Computed values

- gaseous CoC16H34N4, the monomer of Co2(C8H17N2)4 (C8H17N2 has SMILES CC[N-]C(C)=NC(C)(C)C), from the solid, SG P21/c, 4 formula units in the primitive cell: rev-vdW-DF2 dipole moment 0.19 D
- gaseous Ta(OOH)I4: ωB97X-D3(BJ) dipole moment 2.04 D
- gaseous RhH(C2H4)2(acac)(CH3), acac: acetylacetonate: ωB97X-D3(BJ) (remark: a species has a lower, rearranged form) dipole moment 1.68 D
- gaseous Pt(CH3CH(CH3)O)(acac), acac: acetylacetonate: ωB97X-D3(BJ) (remark: a species has a lower, rearranged form) dipole moment 3.48 D